Simulation summary

crystal, space group, case, experimental value, method, remark, result
O14V2W3, #59, -, -, r2SCAN+U, -, magnetic moment 0.00 μB per atom
BiCuTe2, Pnma, -, -, HSE06+D3, -, calculated least direct gap 1.18 eV; density 7.75 g/cm³; energy above competing phases 59 meV/atom
Ge7Ti9, #149, -, -, PBEsol, -, magnetic moment 0.00 μB per atom
columbite-type MgNb2O6, -, -, density 4.99 g/cm³ (magnocolumbite), r2SCAN, -, density 4.98 g/cm³; energy above competing phases -57 meV/atom; cohesive energy 6.51 eV/atom
B3CuS3Se, #12, -, -, r2SCAN, -, lattice thermal conductivity in its best direction at 300 K by the Boltzmann equation in r2SCAN 5.57 W/(m K)
Cu15ScY2, #191, spin-orbit: if heavy, -, "phonons alone in r2SCAN, at 300 K", -, "phonon-limited resistivity at 300 K in r2SCAN, with any correction for spin-orbit coupling 11.34 μΩ cm; mean free path of electrons at 300 K in r2SCAN, with any correction for spin-orbit coupling 9.4 nm"
Cr4GeO18Ti5, #1, -, -, r2SCANh, the magnetic order is undecided, largest atomic moment 2.40 μB; magnetisation 0.25 T; lead of parallel spins over the best other order -8 meV per magnetic atom
Ba4Cu3O7, Cmmm, -, -, r2SCAN+U, -, density 6.05 g/cm³; energy above competing phases 13 meV/atom; states at Fermi level 0.04 per eV per atom
Ag2LiO4P, #31, -, -, HSE06, -, calculated least direct gap 2.90 eV; density 5.20 g/cm³; energy above competing phases 16 meV/atom
BiLaO4, #15, -, -, r2SCAN, -, shear modulus 53 GPa; Young's modulus 138 GPa
AgHgZnInS4, I-4, "bands: hse06, direction: fastest, kelvin: 300, field: 100, length: 50", -, ensemble Monte Carlo (on r2SCAN's valleys corrected by HSE06), -, mean velocity of electrons over their first 50 nm at 100 kV/cm 3.02 10⁷ cm/s; electron mobility along the field by Monte Carlo 730 cm²/(V s)
PdBr2, Pnma, -, -, phonons at Γ and the response to a field (r2SCAN), -, "static permittivity, as AMSET was given it 5.3; polar phonon's effective energy 24 meV"
As2Cs5PSn, #14, -, -, r2SCAN+rVV10, -, density 4.62 g/cm³; cohesive energy 2.46 eV/atom
Ge2N10Sc3Ti4, #2, -, -, r2SCAN, -, bulk modulus 106 GPa
low-temperature Ir2LaSi2, -, -, -, "r2SCAN, with independent particles", -, film's extinction coefficient k at 193 nm 2.15; film's refractive index n at 193 nm 2.02; thickness for an optical density of 3 at 193 nm 49 nm
In2O9Sc4, #150, -, -, HSE06, -, calculated band gap 4.69 eV
CuAu-ordered CuInTe2, P-4m2, temperature: 300, "CuInTe2 (chalcopyrite, I-42d): thermal conductivity 4.9 W/(m K) (300 K)", Boltzmann equation in the hybrid HSE06, -, "mean lattice thermal conductivity at 300 K by the Boltzmann equation in HSE06 7.56 W/(m K); lattice thermal conductivity in its worst direction at 300 K by the Boltzmann equation in HSE06 6.47 W/(m K); ratio of the best direction's lattice thermal conductivity to the worst's at 300 K by the Boltzmann equation in HSE06 1.25; mean width of the phonons, as a share of their frequency, in HSE06 at 300 K 1.5 %; share of the lattice thermal conductivity that is tunnelling between modes at 300 K by the Boltzmann equation in HSE06 0.67 %"
B4OSc3, #194, -, -, "phonons alone in r2SCAN, at 300 K", -, "mean free path of electrons at 300 K in r2SCAN, with any correction for spin-orbit coupling 10.9 nm; phonon-limited resistivity at 300 K 19.80 μΩ cm"
PtSSn, #146, temperature: 300, -, r2SCAN, -, lattice thermal conductivity in its best direction at 300 K by the Boltzmann equation in r2SCAN 7.33 W/(m K); mean lattice thermal conductivity with one isotope of each element at 300 K by the Boltzmann equation in r2SCAN 6.06 W/(m K); share of the heat-carrying phonons' scattering that is by four-phonon collisions at 300 K by the Boltzmann equation in r2SCAN 4.4 %; free path beyond which half of the heat is carried at 300 K by the Boltzmann equation in r2SCAN 130.4 nm; lattice thermal conductivity along a at 300 K by the Boltzmann equation in r2SCAN 5.31 W/(m K); lattice thermal conductivity along b at 300 K by the Boltzmann equation in r2SCAN 5.31 W/(m K)
Nb5Si3, #140, -, density 7.16 g/cm³, r2SCAN, -, density 7.07 g/cm³; energy above competing phases -61 meV/atom; cohesive energy 6.51 eV/atom; states at Fermi level 0.37 per eV per atom
Au2Cd3(01-11), #164, -, -, r2SCAN+rVV10, -, surface energy 0.87 J/m²
BNi4Pr, #191, -, -, r2SCAN, -, bulk modulus 161 GPa
Ba2CuO3, Immm, -, -, r2SCAN+U with independent particles and r2SCAN+U's gap, -, spread of the onset of absorption between polarisations 1.28 eV; electronic permittivity by independent particles 5.84; absorption coefficient at 589 nm 9.26 per μm
SnGeSeS, Pmc21, temperature: 300, -, "derived from AMSET without the carriers' screening of phonons (r2SCAN's bands fitted to HSE06's, with spin-orbit coupling), and from the phonons' Boltzmann equation (r2SCAN+rVV10)", -, peak figure of merit with electrons at 900 K for the lattice scaled from 300 K 1.42
La5O2Zn2(510), #46, -, -, r2SCAN+rVV10, -, surface energy 0.95 J/m²
Nb3WTe7Se, R3m, -, -, r2SCAN, -, width of the hyperbolic range of photon energy 0.00 eV; chroma C* 4; lightness L* 71; redness a* -4; yellowness b* 1; least plasma energy over polarisations 0.70 eV
Be4SeS3, P-43m, -, -, r2SCAN+rVV10, -, calculated band gap 3.05 eV
Sb2TeSe2, R3m, "temperature: 600, bands: hse06, carriers: electrons, doping: 19", -, perturbation theory (r2SCAN), -, "electronic permittivity, as AMSET was given it 25.6"
MgNNa4, #129, -, -, r2SCAN, -, shear modulus 11 GPa; Young's modulus 27 GPa
Au6Ge6Li4Rh, #229, -, -, PBEsol, -, density 10.37 g/cm³; energy above competing phases 12 meV/atom; states at Fermi level 0.29 per eV per atom
chalcopyrite BeN2Si, #122, -, "BeN2Si (wurtzite, P63mc): density 3.12 g/cm³ (pycnometric)", HSE06, -, calculated least direct gap 4.87 eV; density 3.27 g/cm³; energy above competing phases -137 meV/atom
Ag4CaLi2, #139, -, -, r2SCAN, -, bulk modulus 52 GPa